Computed values

Se7TeW4 (space group #8), -0.8% [010] uniaxial strain | GFN1-xTB (tight binding) (remark: doubtful) | electron effective mass: 0.49 electron masses
Mo3S6Se2W (space group #8), P = 3 GPa | LDA (remark: doubtful) | electron effective mass: 0.47 electron masses